Simulation summary

When zinc as a solute on the (111) face of cubic copper [Fm-3m, no. 225] (unreconstructed (332) vicinal face, close-packed B ledges with triangular microfacets, 11.7 Å terraces, Zn(ad) in an hcp hollow on the terrace, one per 7.6 Å of ledge) is calculated with DFT (PBEsol) (remark: converged only to about 0.04 eV), the WF shift vs. the pristine surface is -0.35 eV.

When the C adatom on the (110) surface of cubic nickel monoaluminide [Pm-3m, no. 221] (bulk-terminated (5 4 -1) vicinal surface with [1-11] steps and 10.5 Å wide terraces, C in a step site with 9.9 Å of step per C, coordinated to 1 Ni of the step edge, 1 Ni of the terrace, 1 Al of the step edge and 1 Al of the terrace) is calculated with DFT (PBEsol) (remark: converged only to about 0.04 eV), the WF shift vs. the pristine surface is 0.00 eV.

We ran DFT (PBEsol) on silver as a solute on the (111) face of cubic elemental rhodium [Fm-3m, no. 225] (unreconstructed stepped (332) surface, 12.3 Å wide terraces, close-packed B steps with triangular microfacets, one step-edge Rh replaced by Ag every 8.0 Å along the edge) (remark: converged only to about 0.04 eV) and found that its WF shift vs. the pristine surface is 0.00 eV.

We ran DFT (PBEsol) on antimony as a solute on the (110) face of cubic molybdenum [Im-3m, no. 229] (surface: vicinal (5 4 -1), unreconstructed, step direction: [1-11], terrace width: 11.5 Å, line density: 1 Sb per 8.1 Å of step, site: step edge, substituting Mo) (remark: converged only to about 0.04 eV) and found that its WF shift vs. the pristine surface is 0.01 eV.